Computed values

(101)-oriented α-cristobalite SiO2 with a single-silanol surface concentration of 4.9 × 10¹⁴ cm⁻², N atom (in C6H18N3Si; bonded to 2 C and Si; accepting an H bond from O) of the adsorbed product of the step O-H* + SiH(NMe2)3 → O-Si(NMe2)3* + H2, at a coverage of 0.61/nm²; r²SCAN on r²SCAN+rVV10 geometries (remark: the product may have lower forms); Bader charge of N (ground state) -1.51 e; Bader charge of N (with the core hole, counting its charge) -1.32 e; adsorbate's gain of Bader electrons with the core hole (which overstates the charge transfer) 0.12
low-density amorphous structure of InGaZnO4 at 5.24 grams per cubic centimetre, O atom (bonded to 2 In and 1 Ga at 1.84 to 2.38 Å), defect-free, melt-quenched sample 8; LAK on r²SCAN geometries (remark: such values missed their lab check; a learned potential made the glass); quadrupole coupling C_Q of ¹⁷O 4.86 MHz